Calculated properties

Q: What does RPBE//rev-vdW-DF2 give for Si2H6* → 2 SiH3* on O-precovered Ru(10-15) (8.9 O/nm²) (1.35 nm² cell) (remark: the layer rearranges into a higher form than its reference, and a lower one may exist; the search may have missed a lower arrangement of the layer)?
A: The reverse activation energy relative to the separately adsorbed products is 2.53 eV and the saddle-point energy with respect to the gaseous reactant is 0.54 eV.

Task: estimate the PBE0-D3(BJ) on r2SCAN+rVV10 geometries result for the reaction In-O + NH3 → In-NH2 + H-O of one molecule with one In-O bond in amorphous In2O3 (mean over 3 typical bonds) (remark: the same calculation in r2SCAN+rVV10 missed its lab check on reaction energies; a learned potential made the glass; the search is unsure in glasses with a metal; at some sites the attacked bond doesn't fully break; at some sites it includes a lasting rearrangement of the glass).
Answer: energy of reaction from the separated gas molecule and glass, negative when energetically favored 1.41 eV

Task: estimate the RPBE//r2SCAN+rVV10 result for the etch reaction GaF3(s) + 2 CO(g) → GaF3(CO)2(g) of GaF3 (bulk) in R-3c (remark: only r2SCAN+rVV10 has a lab check's verdict).
Answer: ΔE_overall per atom removed 0.65 eV

Q: What does r2SCAN+rVV10 on r2SCAN geometries give for an extra Pb atom in hydrogenated amorphous silicon nitride (SiN:H) with 20% H (charge 0, mean over cells' lowest sites) (remark: not checked against measurements; the glass is a bond-switching model; the guest binds to a flaw of the glass in some cells)?
A: The solution energy referenced to bulk Pb is 1.26 eV and the incorporation energy relative to an isolated Pb atom is -1.84 eV.

Task: estimate the LAK on r2SCAN geometries result for an O atom (bonded to 2 Ga and 1 Zn; 2.78 Å from the defect) at an O vacancy holding one H (charge +1; as H on metal; the missing O was bonded to 1 Ga and 3 Zn; nearest metals Zn at 1.8 Å, Zn at 1.9 Å, Zn at 2.8 Å, Ga at 3.0 Å and Zn at 3.2 Å) in Ga-Zn-O in the amorphous phase (Ga:Zn at. ratio 1:2) (remark: such values missed their lab check; a learned potential made the glass; includes a lasting rearrangement of the glass).
Answer: ¹⁷O C_Q 4.82 MHz

Q: What does LAK on r2SCAN geometries give for a Zn atom (bonded to 4 O; 3.93 Å from the defect) at an O vacancy holding one H (charge -1; as H on metal; the missing O was bonded to 2 In and 1 Ga; nearest metals Zn at 1.6 Å, Ga at 1.7 Å, In at 2.3 Å, In at 2.5 Å and In at 3.7 Å) in amorphous InGaZnO_x (In/Ga/Zn molar ratio 1/2/1) (remark: such values missed their lab check; a learned potential made the glass; metals trap two of the electrons, and in HSE06 such forms are almost never as stable as charge +1)?
A: The zinc-67 quadrupolar coupling C_Q is 18.5 MHz.

Q: What does LC-ωPBE-D3(BJ)/SMD//B3LYP-D4 give for the reaction Si(SiH3)2(OH)-SiH3 + OH⁻ (Si-Si cleavage, aqueous, Si cluster model) (6 further explicit waters, etchant at 1 mol/L, associative path) (remark: this method missed its lab check)?
A: The Gibbs free energy of the product complex relative to the separated reactants at 25 °C is -79.0 kJ/mol.

Task: estimate the DFT-r2SCAN result for Ge on Si's site next to a vacancy of C in 4H-SiC in P63mc (on the hexagonal site of Si and the quasi-cubic site of C, net spin 1 μB at charge +1 and 0 μB at charge 0) (remark: such barriers missed their lab check, and real ones can be far lower).
Answer: nonradiative electron capture barrier in the Marcus approximation, charge state +1 before capture 0.14 eV and Marcus barrier height for hole trapping at the defect with charge 0 0.25 eV

Task: estimate the DFT-r2SCAN result for an In atom (bonded to 6 O; 2.95 Å from the defect) at interstitial H (charge -1; as a hydroxyl; nearest metals Zn at 2.4 Å, Zn at 2.5 Å, In at 2.7 Å, In at 2.9 Å and In at 3.0 Å) in amorphous InGaZnO_x (In/Ga/Zn molar ratio 2/1/2) (remark: such values missed their lab check, which had only other elements; a learned potential made the glass; it may ionize in a larger cell; metals trap two of the electrons, and in HSE06 such forms are almost never as stable as charge +1; includes a lasting rearrangement of the glass).
Answer: ¹¹⁵In quadrupolar coupling constant C_Q 225 MHz and EFG tensor asymmetry 0.75

Q: What does LAK on r2SCAN geometries give for an O atom (bonded to 1 In and 2 Ga; 2.87 Å from the defect) at an O vacancy holding one H (charge +1; as H on metal; the missing O was bonded to 2 In and 2 Zn; nearest metals Zn at 2.0 Å, In at 2.1 Å, In at 2.1 Å, Ga at 3.7 Å and Ga at 3.7 Å) in amorphous In-Ga-Zn oxide (In:Ga:Zn = 5:1:6) (remark: such values missed their lab check; a learned potential made the glass; includes a lasting rearrangement of the glass)?
A: The ¹⁷O C_Q is 4.03 MHz.

Task: estimate the DD-PBE0 on HSE06 geometries result for Ca_Ga–Fe_Ga in beta-Ga2O3 in C2/m, no. 12 (charge +1, spin 3/2, on the Ga site with 6 O at a mean 2.00 Å and the Ga site with 6 O at a mean 2.00 Å, about C1 symmetry, nucleus: O with 1 Fe at 1.91 Å, 2 Ga at 1.91 to 2.08 Å and 1 Ca at 2.35 Å, 1.91 Å from the atom with the most spin) (remark: the ground state is unsure).
Answer: a_iso(¹⁷O) -4.50 MHz, uniaxial hyperfine constant b of the oxygen-17 nucleus (A∥ = a + 2b) 4.40 MHz, nuclear quadrupole coupling constant of ¹⁷O -6.54 MHz and Voronoi atomic spin population ρ 0.002 electrons

Task: estimate the DFT-PBEsol result for a bismuth adatom on rhodium (100) (remark: the same calculation in r2SCAN+rVV10 missed its lab check on barriers).
Answer: activation energy for adatom hopping along the easiest direction 0.901 eV